{"compound": "Zr-alloyed BaTiO3 perovskite with 2 Zr on the Ti sublattice per 8 formula units", "system": "single SQS, zero stress, space group Cm, pseudocubic a ≤ b ≤ c", "method": "PBEsol on r²SCAN+rVV10 geometries", "remark": "not checked against measurements", "mean Ba Born charge Z* parallel to a [e]": 2.76, "average Born dynamical charge of Ba along b [e]": 2.76, "average c-axis Born charge of barium [e]": 2.83, "mean Zr Born charge Z* parallel to a [e]": 6.67, "average Born dynamical charge of Zr along b [e]": 6.67, "average c-axis Born charge of zirconium [e]": 6.26}
{"compound": "perovskite BaZrO3 with 4 Ca for Ba in 8 formula units", "system": "one quasi-random cell, stress-free, space group Pm, pseudocubic axes a ≤ b ≤ c", "method": "PBEsol on r²SCAN+rVV10 geometries", "remark": "not checked against measurements", "mean Ba Born charge Z* parallel to a [e]": 2.65, "average Born dynamical charge of Ba along b [e]": 2.78, "average c-axis Born charge of barium [e]": 2.70, "mean Ca Born charge Z* parallel to a [e]": 2.59, "average Born dynamical charge of Ca along b [e]": 2.40, "average c-axis Born charge of calcium [e]": 2.63}
{"compound": "perovskite compound BaSnO3", "system": "stress-free, space group Pm-3m, pseudocubic axes a ≤ b ≤ c", "method": "PBEsol on r²SCAN+rVV10 geometries", "remark": "not checked against measurements", "mean Ba Born charge Z* parallel to a [e]": 2.77, "average Born dynamical charge of Ba along b [e]": 2.77, "average c-axis Born charge of barium [e]": 2.77, "mean Sn Born charge Z* parallel to a [e]": 4.44, "average Born dynamical charge of Sn along b [e]": 4.44, "average c-axis Born charge of tin [e]": 4.44}
{"compound": "Ba-alloyed SrTiO3 perovskite with 3 Ba on the Sr sublattice per 4 formula units", "system": "lowest arrangement found, (110) film at +2% biaxial strain, space group Pm, pseudocubic axes a ≤ b", "method": "PBEsol on r²SCAN+rVV10 geometries", "remark": "not checked against measurements; for one orientation of the dopants", "mean Ba Born charge Z* parallel to a [e]": 2.77, "average Born dynamical charge of Ba along b [e]": 2.77, "average c-axis Born charge of barium [e]": 2.80, "mean Sr Born charge Z* parallel to a [e]": 2.60, "average Born dynamical charge of Sr along b [e]": 2.60, "average c-axis Born charge of strontium [e]": 2.63}
{"compound": "perovskite compound BaTiO3", "system": "(001) film, -3% epitaxial strain, P4mm structure, pseudocubic cell with a ≤ b", "method": "PBEsol on r²SCAN+rVV10 geometries", "remark": "not checked against measurements", "mean Ba Born charge Z* parallel to a [e]": 2.76, "average Born dynamical charge of Ba along b [e]": 2.76, "average c-axis Born charge of barium [e]": 2.92, "mean Ti Born charge Z* parallel to a [e]": 6.92, "average Born dynamical charge of Ti along b [e]": 6.92, "average c-axis Born charge of titanium [e]": 4.80}
{"compound": "perovskite BaTiO3 with 3 Zr for Ti in 8 formula units", "system": "one quasi-random cell, stress-free, space group Cm, pseudocubic axes a ≤ b ≤ c", "method": "PBEsol on r²SCAN+rVV10 geometries", "remark": "not checked against measurements", "mean Ba Born charge Z* parallel to a [e]": 2.75, "average Born dynamical charge of Ba along b [e]": 2.79, "average c-axis Born charge of barium [e]": 2.79, "mean Zr Born charge Z* parallel to a [e]": 6.59, "average Born dynamical charge of Zr along b [e]": 6.41, "average c-axis Born charge of zirconium [e]": 6.41}
{"compound": "Hf-alloyed BaTiO3 perovskite with 6 Hf on the Ti sublattice per 8 formula units", "system": "one stress-free SQS supercell, P4mm symmetry, apc ≤ bpc ≤ cpc", "method": "PBEsol on r²SCAN+rVV10 geometries", "remark": "not checked against measurements", "mean Ba Born charge Z* parallel to a [e]": 2.75, "average Born dynamical charge of Ba along b [e]": 2.75, "average c-axis Born charge of barium [e]": 2.79, "mean Hf Born charge Z* parallel to a [e]": 6.12, "average Born dynamical charge of Hf along b [e]": 6.12, "average c-axis Born charge of hafnium [e]": 5.87}
{"compound": "perovskite compound BaZrO3", "system": "(001) film, -3% epitaxial strain, I4/mcm structure, pseudocubic cell with a ≤ b", "method": "PBEsol on r²SCAN+rVV10 geometries", "remark": "not checked against measurements", "mean Ba Born charge Z* parallel to a [e]": 2.69, "average Born dynamical charge of Ba along b [e]": 2.69, "average c-axis Born charge of barium [e]": 2.86, "mean Zr Born charge Z* parallel to a [e]": 6.23, "average Born dynamical charge of Zr along b [e]": 6.23, "average c-axis Born charge of zirconium [e]": 5.79}
{"compound": "Ba-substituted rocksalt MgO (4 Ba_Mg per 16-f.u. cell)", "system": "single stress-free SQS cell, P1, axes apc ≤ bpc ≤ cpc", "method": "PBEsol on r²SCAN+rVV10 geometries", "remark": "not checked against measurements; the rock-salt cell is probably only metastable; the rock-salt cell is partly reconstructed", "mean Ba Born charge Z* parallel to a [e]": 2.56, "average Born dynamical charge of Ba along b [e]": 2.87, "average c-axis Born charge of barium [e]": 2.50, "mean Mg Born charge Z* parallel to a [e]": 2.01, "average Born dynamical charge of Mg along b [e]": 1.95, "average c-axis Born charge of magnesium [e]": 1.98}
{"compound": "Ba-alloyed SrTiO3 perovskite with 1 Ba on the Sr sublattice per 4 formula units", "system": "(001) film at -2% biaxial strain, space group Cmm2, pseudocubic axes a ≤ b", "method": "PBEsol on r²SCAN+rVV10 geometries", "remark": "not checked against measurements; for one orientation of the dopants; its symmetry isn't settled", "mean Ba Born charge Z* parallel to a [e]": 2.76, "average Born dynamical charge of Ba along b [e]": 2.76, "average c-axis Born charge of barium [e]": 2.80, "mean Sr Born charge Z* parallel to a [e]": 2.56, "average Born dynamical charge of Sr along b [e]": 2.56, "average c-axis Born charge of strontium [e]": 2.63}
{"compound": "perovskite BaTiO3 with 1 substitutional Ca_Ti and 1 V_O in 8 formula units", "system": "most favorable arrangement found, cell and ions relaxed, space group P1, referred to pseudo-cubic axes a ≤ b ≤ c", "method": "PBEsol on r²SCAN+rVV10 geometries", "remark": "not checked against measurements; a lower form of the perovskite cell exists; functionals give different space groups", "mean Ba Born charge Z* parallel to a [e]": 2.72, "average Born dynamical charge of Ba along b [e]": 2.88, "average c-axis Born charge of barium [e]": 2.73, "mean Ti Born charge Z* parallel to a [e]": 6.15, "average Born dynamical charge of Ti along b [e]": 4.86, "average c-axis Born charge of titanium [e]": 5.16}
{"compound": "Ba3Zr2O7 member of the Ruddlesden-Popper homologous series", "system": "(001) film at +2% biaxial strain, space group Cmcm, the ideal Ruddlesden-Popper cell's axes a ≤ b", "method": "PBEsol on r²SCAN+rVV10 geometries", "remark": "not checked against measurements", "mean Ba Born charge Z* parallel to a [e]": 2.58, "average Born dynamical charge of Ba along b [e]": 2.58, "average c-axis Born charge of barium [e]": 2.95, "mean Zr Born charge Z* parallel to a [e]": 5.84, "average Born dynamical charge of Zr along b [e]": 5.84, "average c-axis Born charge of zirconium [e]": 5.71}
{"compound": "8-formula-unit perovskite BaTiO3 cell containing 1 Sc and 1 Ta in place of Ti atoms", "system": "stress-free monoclinic Cm phase, most stable ordering found, pseudocubic frame with a ≤ b ≤ c", "method": "PBEsol on r²SCAN+rVV10 geometries", "remark": "not checked against measurements", "mean Ba Born charge Z* parallel to a [e]": 2.77, "average Born dynamical charge of Ba along b [e]": 2.77, "average c-axis Born charge of barium [e]": 2.83, "mean Ti Born charge Z* parallel to a [e]": 6.16, "average Born dynamical charge of Ti along b [e]": 6.16, "average c-axis Born charge of titanium [e]": 5.64}
{"compound": "Ba3Ti2O7 member of the Ruddlesden-Popper homologous series", "system": "stress-free, space group Fmm2, the ideal Ruddlesden-Popper cell's axes a ≤ b", "method": "PBEsol on r²SCAN+rVV10 geometries", "remark": "not checked against measurements", "mean Ba Born charge Z* parallel to a [e]": 2.73, "average Born dynamical charge of Ba along b [e]": 2.73, "average c-axis Born charge of barium [e]": 2.85, "mean Ti Born charge Z* parallel to a [e]": 6.27, "average Born dynamical charge of Ti along b [e]": 6.27, "average c-axis Born charge of titanium [e]": 5.56}
{"compound": "perovskite BaTiO3 with 4 Zr for Ti in 8 formula units", "system": "one quasi-random cell, stress-free, space group Cc, pseudocubic axes a ≤ b ≤ c", "method": "PBEsol on r²SCAN+rVV10 geometries", "remark": "not checked against measurements", "mean Ba Born charge Z* parallel to a [e]": 2.76, "average Born dynamical charge of Ba along b [e]": 2.77, "average c-axis Born charge of barium [e]": 2.77, "mean Ti Born charge Z* parallel to a [e]": 5.86, "average Born dynamical charge of Ti along b [e]": 5.72, "average c-axis Born charge of titanium [e]": 5.72}
{"compound": "Zr-alloyed BaTiO3 perovskite with 5 Zr on the Ti sublattice per 8 formula units", "system": "one quasi-random cell, stress-free, space group Amm2, pseudocubic axes a ≤ b ≤ c", "method": "PBEsol on r²SCAN+rVV10 geometries", "remark": "not checked against measurements; functionals give different space groups", "mean Ba Born charge Z* parallel to a [e]": 2.73, "average Born dynamical charge of Ba along b [e]": 2.77, "average c-axis Born charge of barium [e]": 2.77, "mean Ti Born charge Z* parallel to a [e]": 6.12, "average Born dynamical charge of Ti along b [e]": 5.44, "average c-axis Born charge of titanium [e]": 5.44}
{"compound": "Ba2ZrO4 member of the Ruddlesden-Popper homologous series", "system": "(001) film coherently strained by 0% in plane, I4/mmm, undistorted RP cell frame with a ≤ b", "method": "PBEsol on r²SCAN+rVV10 geometries", "remark": "not checked against measurements; functionals give different space groups", "mean Ba Born charge Z* parallel to a [e]": 2.54, "average Born dynamical charge of Ba along b [e]": 2.54, "average c-axis Born charge of barium [e]": 3.01, "mean Zr Born charge Z* parallel to a [e]": 5.92, "average Born dynamical charge of Zr along b [e]": 5.92, "average c-axis Born charge of zirconium [e]": 5.16}
{"compound": "perovskite BaTiO3 with 2 Sn for Ti in 8 formula units", "system": "one quasi-random cell, stress-free, space group Cm, pseudocubic axes a ≤ b ≤ c", "method": "PBEsol on r²SCAN+rVV10 geometries", "remark": "not checked against measurements", "mean Ba Born charge Z* parallel to a [e]": 2.78, "average Born dynamical charge of Ba along b [e]": 2.78, "average c-axis Born charge of barium [e]": 2.82, "mean Sn Born charge Z* parallel to a [e]": 5.16, "average Born dynamical charge of Sn along b [e]": 5.16, "average c-axis Born charge of tin [e]": 4.51}